Computed values

| Compound | System | Functional | Remark | Result |
|---|---|---|---|---|
| free-standing (101) slab of tetragonal (P42/nmc) Hf$_{0.5}$Zr$_{0.5}$O$_{2}$ with 5 cation layers | orientation given in the axes of a 3.6 × 3.6 × 5.2 Å cell, Hf planes alternating with Zr planes, 3 H$_{2}$O per surface, in-plane cell area 45 Å² | PBEsol on r²SCAN+rVV10 geometries | the same calculation in r2SCAN+rVV10 missed its lab check; it may have no barrier to the lower form; only metastable | surface formation energy (mean of both faces, relative to the crystal and free H2O at 0 K) -0.1 J/m²; average adsorption energy E$_{ads}$ per H$_{2}$O molecule, referenced to the clean slab (negative if favourable) -1.199 eV |
| freestanding ZrO$_{2}$ membrane with (100) faces and 6 cation layers, derived from the polar oIII polymorph (Pca2_1) | polar axis along c, under +1.5% biaxial strain, clean surfaces | r²SCAN+rVV10 | not checked against measurements; it may have no barrier to the lower form; only metastable | surface formation energy (mean of both faces, relative to the equally strained crystal) 1.7 J/m²; total energy referenced to the zero-strain bulk monoclinic phase (space group P21/c) 535.6 meV per cation; relative energy (vs. this slab's lowest-energy structure found) 36 meV per cation; magnitude of the vacuum potential step across the slab 0.00 eV |